Computed values

* Ge(111) with one H bonded to every outermost Ge atom, etch step (*Ge)3GeBr + H2O(g) → (*Ge)2GeBr(OH) + *GeH (H2O breaking the Ge-Ge back bond), 1.25 nm² cell: HSE06-D3(BJ)//r2SCAN+rVV10 (remark: r2SCAN+rVV10 missed its lab check on barriers) activation energy from the adsorbed state 2.46 eV, apparent activation barrier relative to the separated reactants 2.24 eV, reverse reaction barrier 1.22 eV
* SiO2(101) (α-cristobalite, 4.9 single silanols/nm²), reaction O-W(NtBu)2(NMe2)* + NH2 → O-W(NtBu)2(NMeCH2)* + NH3 (hydrogen abstraction by a radical; following O-H* + W(NtBu)2(NMe2)2 → O-W(NtBu)2(NMe2)* + HNMe2; the grafted W is bonded to one O of the surface), 1.63 nm² cell: r2SCAN+rVV10 (remark: not checked against measurements; depends by tenths of an eV on whether the radical is hydrogen-bonded; depends on whether the radical takes a hydrogen bond) activation energy from the adsorbed state 0.16 eV, transition state energy ETS referenced to the non-interacting reactants -0.04 eV, reverse activation barrier Ea,r with respect to the adsorbed products 0.97 eV, overall barrier Eb (biggest climb from any state to a downstream state, up to and including desorption) 0.20 eV
* (100) silicon with a 2×1 dimer reconstruction and every dimer atom singly F-terminated, etch step (*Si)2CF2 → the surface without it + CF2(g) (CF2 leaving; once the site has reacted with 1 F2; C in place of the reacting Si atom), 1.18 nm² cell: r2SCAN+rVV10 (remark: this method missed its lab check on barriers; no saddle was found) activation energy 3.57 eV
* otherwise H-covered diamond(001)-2×1, reaction B(CH3)3(g) → B(CH3)2* + CH3* (dissociative adsorption) at the two atoms of one dimer (bare C and bare C), 1.01 nm² cell: ωB97M-V//r2SCAN+rVV10 (remark: r2SCAN+rVV10 missed its lab check on barriers) activation energy from the adsorbed state 0.66 eV, relative energy of the transition state (zero = separated reactants) 0.19 eV, Ea,rev 2.77 eV, overall barrier height, largest energy difference between any state and a later, higher one 0.66 eV